With r²SCAN+rVV10, we obtain for La2PoI2 [R-3m] a ħω_p (largest principal component) of 3.42 eV, a √⟨v_F²⟩ of 4.52 10⁵ m/s, a resistivity × mean free path (ρλ) of 31.6 10⁻¹⁶ Ω m², a minimum ρλ over the transport axes of 21.3 10⁻¹⁶ Ω m² and a spin polarization of the current (negative for minority spin) of 0.0 %.